Calculated properties

AlSr2Si2O6N (No. 113) by DFT-r2SCAN => magnetic moment 0.0 μB/atom